compound & symmetry & system & method & result \\
\hline
orthorhombic CoMg$_4$O$_5$ & No. 71 & - & rigid-ion Morse (force field) & V/N 9.5 A^3/atom \\
rhombohedral ordered Mg$_{0.5}$Zn$_{0.5}$O & No. 166 & neutral Li at an interstitial site ($\mathrm{Li_{i}}$), 28-atom host supercell & DFT-PBEsol & maximum host-atom displacement 0.335 Å \\